When ordered ZrSi0.25Ge1.75 (Cm) is calculated with SevenNet-l3i5 (machine-learned potential), the isotropic shear modulus μ (Hill approximation) is 49.57 GPa, the polycrystalline Young's modulus (Hill) is 129.1 GPa, the highest Γ-point phonon frequency of the simulation cell is 266.5 1/cm, the mixing enthalpy with respect to Cmcm ZrSi2 and Cmcm ZrGe2 is 9.475 meV atom⁻¹, the Poisson's ratio ν_H in the Hill approximation is 0.302 and the isotropic aggregate V_P is 5.078 km s⁻¹.

We ran r2SCAN50 on K2NiCl5 (potassium nickel chloride) (I4mm) and found that its volume per atom is 28 Å³/atom.

When Sr4SeSI4 (C2/m) is calculated with r2SCAN+D3(BJ), the harmonic average of the effective mass of holes over crystal directions is 0.763 mₑ, the isotropic shear modulus μ (Hill approximation) is 9.95 GPa, the polycrystalline Young's modulus (Hill) is 25.26 GPa, the mixing enthalpy with respect to P-3m1 Sr2SI2 and P-3m1 Sr2SeI2 is 2.064 meV atom⁻¹ and the Poisson's ratio ν_H in the Hill approximation is 0.269.

When the point defect Al_Pd⁰ (next to 1 Al, 6 Pd and 7 Sc) in intermetallic Sc2Pd3Al (P-3m1) (48-atom cell, from the pure elements) is calculated with MACE-MPA-0 (machine-learned potential), the E_f is 1.1 eV.

We ran HSEsol on CsVSe2 (cesium vanadium selenide) (C2/c) and found that its net magnetic moment μ is 0.5 μ_B/atom.

We ran GGA-PBEsol on the point defect I_Br (site 2 of 2) in Cs4HClBr2 (P2/m) (1 in 8) and found that its substitution energy is 0.4 eV.

We ran r²SCAN on the point defect Pb_Al in AlGaCu4TiSc (P4/mmm) (1 in 4) and found that its electronic DOS in a window of about ±0.4 eV centered on the Fermi energy is 0.301 states/eV per atom.

We ran HSE03+SOC on Sr3CaZr4N8 (strontium calcium zirconium nitride) (C2/m) and found that its calculated band-gap energy is 0.0 eV.

We ran GGA-PBEsol on the (11-20) face of Pb3CdTe4 (lead cadmium telluride) (R-3m) (9.0 Å film) and found that its specific surface energy is 0.3 J/m^2.

We ran GGA-PBEsol on the point defect H_i⁰ in intermetallic Ru6Pt (C2/m) (35-atom cell, Ru-rich) and found that its E_f is 0.0 eV.

When the point defect As_C in RbC2O2 (P-1) (1 in 12) is calculated with HSE12, the calculated largest gap near E_F is 2.101 eV, the calculated electronic gap between occupied and empty levels is 1.821 eV, the net spin magnetisation per cell is 1 μ_B and the largest local magnetic moment (spin contribution) is 0.184 μ_B.

When alpha-WB (I41/amd) is calculated with optB88-vdW, the electronic DOS in a window of about ±0.2 eV centered on the Fermi energy is 0.307 states/eV per atom.